Hf3Ru4Zn (R-3m) by OFR2 -> density of states within about 0.2 eV of the Fermi energy 0.507 states/eV per atom
La2Pt4InPb3 (P-4m2) by MS2 -> density of states within about 0.2 eV of the Fermi energy 0.536 states/eV per atom
Sc2Mn2Ga2C (C2/m), at 5 GPa by DFT-r2SCAN -> cell volume per atom 14.0 Å³ per atom
MnFe2PtNi4 (P4/mmm) by DFT-PBEsol -> polycrystalline P-wave velocity 5.503 km s⁻¹, transverse wave speed cT in a polycrystalline solid 2.962 km s⁻¹, Debye temperature from elastic wave velocities 436.8 K
Zr2Pt3 (Cmcm) by SOGGA -> density of states within about 0.2 eV of the Fermi energy 0.510 states/eV per atom
Cd2HgZnSe4 (Amm2) by DFT-PBEsol (remark: doubtful: the gap is so narrow that the bands may be crossed or inverted) -> theoretical bandgap energy 0.08 eV
Hf2ZnAl (Pmmm) by DFT-r2SCAN -> transverse wave speed cT in a polycrystalline solid 2.258 km s⁻¹, Debye temperature from elastic wave velocities 285.8 K
La5As4Bi (R-3m) by TPSS -> density of states within about 0.2 eV of the Fermi energy 0.171 states/eV per atom
Pb2Sn2MgSe5 (R3m), with the lattice vectors of Pb2Sn2MgS5 by DFT-PBEsol -> density of states within about 0.2 eV of the Fermi energy 0.057 states/eV per atom
BaSrLaRuO6 (F-43m) by MACE-MPA-0 (machine-learned potential) (remark: not the ground state) -> wavenumber of the lowest-lying optical phonon at the Brillouin zone centre (negative if imaginary) -151.3 cm^-1
Zr3S2Se2Te2 (P3m1), P3m1 order with 21% unlike pairs by rev-vdW-DF2 -> cell volume per atom 26.6 Å³ per atom
Cu3AsSe4 (Pm) by DFT-r2SCAN -> ΔEf -0.13 eV per atom [measured: Cu3AsSe4 (I-42m): formation enthalpy = -157.2 kJ/mol (298 K, EMF)]
TiPtO4 (P2/m) by DFT (LDA) (remark: doubtful: it includes the strain energy of another functional's geometry) -> E − E(Imm2) -11.37 meV per atom
BeZn2SSe2 (Imm2) by DFT-HSE06 -> theoretical smallest valence-to-conduction band gap at the same k-point 3.127 eV
LiCd2GaSe4 (I-42m) by DFT-HSE06 -> theoretical bandgap energy 2.32 eV
BaSb (P63/mmc) by PBEsol+D3(BJ) -> theoretical bandgap energy 0.00 eV
CaCoRuGe2 (C2) by DFT-r2SCAN (remark: doubtful: the average over energy may be far from the value at the Fermi level itself, and can even change the other way) -> density of states within about 0.4 eV of the Fermi energy 0.525 states/eV per atom
Nb7Ru (Im-3m) by HISS -> wavenumber of the lowest-lying optical phonon at the Brillouin zone centre (negative if imaginary) 94.10 cm^-1
CsFeSb (P4/nmm), at 4 GPa by PBEsol+DMFT -> theoretical bandgap energy 0.00 eV
BaCaCo2Si2 (P4mm) by MACE-MPA-0 (machine-learned potential) (remark: doubtful: it relaxed to a cell whose proportions differ from the given one's by over 8%) -> bulk modulus B 37 GPa
C7H7NO2Se4 (P2_1/c) by rVV10 -> bulk modulus B 16 GPa
half-Heusler TbPtBi by LDA (VWN) -> net magnetization 1.98 Bohr magnetons per atom
In4TeSeS2 (P1), Cm configuration, 50% heteroatomic pairs by rev-vdW-DF2 -> cell volume per atom 30.1 Å³ per atom
RhCu3Al4 (P4/mmm) by DFT-PBEsol -> cell volume per atom 13.0 Å³ per atom